Simulation summary

Q: What does PW91 give for a nanosheet of MoS2 (molybdenum disulfide) (remark: without LO-TO splitting)?
A: The highest zone-center phonon is 456 cm-1.

Task: estimate the GGA-PBEsol result for Al2PAs in P3m1 (+1.5% biaxial strain in the (0001) plane, other dimensions held) (remark: without LO-TO splitting).
Answer: highest zone-center phonon 446 cm-1

Q: What does GGA-PBEsol give for YScInN3 in P3m1 (remark: without LO-TO splitting)?
A: The highest zone-center phonon is 587 cm-1.

Task: estimate the LDA result for TiSnSi2O8 in P-4m2 (remark: without LO-TO splitting).
Answer: highest zone-center phonon 1165 cm-1

Task: estimate the PET-MAD-S 1.6 (machine-learned potential) result for In2YAlN4 in P3m1 (remark: without LO-TO splitting).
Answer: highest zone-center phonon 801 cm-1

Task: estimate the SevenNet-0+D3(BJ) (machine-learned potential) result for Sc2Cl3Br3 in R3 (remark: without LO-TO splitting).
Answer: highest zone-center phonon 284 cm-1

Q: What does PET-OMat-S (machine-learned potential) give for AgCrS2 (silver chromium disulfide) in R3m (+2% biaxial strain in the (0001) plane, other dimensions held) (remark: without LO-TO splitting)?
A: The highest zone-center phonon is 348 cm-1.

Task: estimate the GGA-PBEsol result for Sn3S2Se in I4/mmm (on the lattice of Pb3S2Se) (remark: without LO-TO splitting).
Answer: highest zone-center phonon 155 cm-1

Q: What does PET-MAD-S 1.6 (machine-learned potential) give for AuCu3-type ThSn3 (-3% biaxial strain in the (001) plane) (remark: without LO-TO splitting)?
A: The highest zone-center phonon is 149 cm-1.

Q: What does MACE-MPA-0 (machine-learned potential) give for Au4PbBi in F-43m (remark: without LO-TO splitting)?
A: The highest zone-center phonon is 151 cm-1.

Q: What does GGA-PBE give for ZrSbS2 in Pmm2 (remark: without LO-TO splitting)?
A: The highest zone-center phonon is 331 cm-1.

Q: What does PET-OMAD-S (machine-learned potential) give for GaAlN2 in P3m1 (-1.6% biaxial strain in the (0001) plane) (remark: without LO-TO splitting)?
A: The highest zone-center phonon is 703 cm-1.